Formula; System; Functional; Remark; Lattice thermal conductivity at 300 K (with only the defect's mass change) [W/(m K)]; Lattice thermal conductivity at 300 K (with only the defect's force-constant change) [W/(m K)]
4H-silicon carbide; O substituting for C, 4H polytype, off-center O on the hexagonal C site, neutral charge state, defect concentration 1×10²⁰ cm⁻³, directionally averaged; PBEsol (partly with r2SCAN force constants) + T-matrix and Boltzmann transport; "the same calculation in r2SCAN missed its lab check; from a small supercell, whose images affect the defect strongly"; 421; 160